Simulation summary

Task: estimate the r²SCAN+rVV10 result for NH3 on O-precovered Ru(0001) (quarter monolayer, hcp hollows, 2×2 periodicity) (undissociated, 0.99 molecules/nm²).
Answer: shortest bond from adsorbate N to surface Ru 2.18 Å and largest change in nitrogen-hydrogen bond length on adsorption 0.005 Å

Task: estimate the rev-vdW-DF2 result for the NO/RuAl(110) adsorption system with a bare substrate (undissociated, 1.00 molecules/nm²) (remark: at best metastable, as a reacted form is lower in r2SCAN+rVV10).
Answer: shortest bond from adsorbate N to surface Ru 1.77 Å